{"formula": "adsorbed Al(CH3)2Cl2 on the Al-terminated γ-TiAl(110) surface", "xc": "r²SCAN+rVV10//rev-vdW-DF2", "remark": "the same calculation in rev-vdW-DF2 missed its lab check; some starts fell apart, so it may be short-lived; the slab's lower magnetic state isn't used", "ΔE_form (ref. Al(s), CH4(g), HCl(g), H2(g)) [eV]": -2.50}
{"formula": "SiH3 adsorbed on F-precovered Mo(110) with 10.7 F atoms per nm²", "case": "lateral cell area: 1.12 nm²", "xc": "RPBE//rev-vdW-DF2", "remark": "the same calculation in rev-vdW-DF2 missed its lab check on clean surfaces; the layer rearranges into a higher form than its reference, and a lower one may exist; an adsorbed state may be short-lived; the layer has a lower arrangement that the search missed", "formation energy ΔEf with respect to gaseous SiH4 and H2 [eV]": -1.26, "shift in adsorption energy vs. the clean surface (positive if weaker) [eV]": 0.35}
{"formula": "O_i in a-In-Ga-O (In:Ga = 1:2)", "case": "site forming a peroxide in charge state 0, one O bonded to Ga (1.95 Å) and In (2.25 Å), the other to Ga (1.97 Å) and In (2.30 Å), Fermi level at the CBM, relative to ½O2", "xc": "DFT-r2SCAN", "remark": "a learned potential made the glass; not checked against measurements, and a related check on crystals missed; one site in one model; includes a lasting rearrangement of the glass", "energy of formation for charge state -2 [eV]": -1.35}
{"formula": "near-interfacial H_i defect in an a-SiO2/a-InGaZnO4 stack", "case": "site in a-SiO2 at 6.0 Å from interface no. 2, bound to 1 O in the +1 state and to 1 Si in the -1 state, Fermi energy at the a-InGaZnO4 valence band edge, vs. H2 molecules", "xc": "HISS", "remark": "one site in one model; its depth differs with its charge; not checked against measurements", "formation energy for a defect charge of +1 [eV]": -4.46, "formation energy for a defect charge of -1 [eV]": 6.10}
{"formula": "SiHN(CH3)2 adsorbed on the Co/Si termination of CoSi2(110)", "xc": "r²SCAN+rVV10//rev-vdW-DF2", "remark": "the same calculation in rev-vdW-DF2 missed its lab check", "E_f (vs. CH4(g), NH3(g), SiH4(g), H2(g)) [eV]": 0.56}
{"formula": "O vacancy near the amorphous ZrO2/amorphous Al2O3 interface", "case": "z = 4.2 Å into a-Al2O3 (z = 0 at interface 2), bonding neighbors: 3 Al, EF = 0 at the a-ZrO2 VBM, O2 molecules as chemical potential reference", "xc": "DFT-r2SCAN", "remark": "one site in one model; not checked against measurements", "formation energy for a defect charge of +1 [eV]": 3.82, "formation energy for a defect charge of 0 [eV]": 6.53}
{"formula": "Ti(N(CH3)2)2(HCl)NCl adsorbed on N/Ti-terminated TiN(100)", "xc": "rev-vdW-DF2", "remark": "this method missed its lab check", "formation energy relative to Ti(s), CH4(g), NH3(g), HCl(g) and H2(g) [eV]": -2.01}
{"formula": "F on O's site in amorphous In-Zn oxide (In:Zn = 2:1)", "case": "at an O site originally bonded to Zn at 1.87 Å, In at 2.04 Å, Zn at 2.05 Å, Fermi level at the conduction band minimum, against ½F2 and ½O2", "xc": "DD-PBE0", "remark": "a learned potential made the glass; not checked against measurements; one site in one model", "energy of formation for charge state +1 [eV]": -1.27}